Simulation summary

amorphous InGaZnO4 (cooled at 3 K/ps), Zn atom (bonded to 4 O and 1 H; to 4 O without the defect; 2.00 Å from the defect) at an O vacancy holding one H (charge +1; as H on metal; the missing O was bonded to 1 Ga and 2 Zn; nearest metals Ga at 1.5 Å, Zn at 2.0 Å, Zn at 2.6 Å, Ga at 2.9 Å and Ga at 2.9 Å) by HSE06 on r2SCAN geometries (remark: such values missed their lab check; a learned potential made the glass; includes a lasting rearrangement of the glass) → ⁶⁷Zn quadrupole coupling C_Q (eQV_zz/h) -17.6 MHz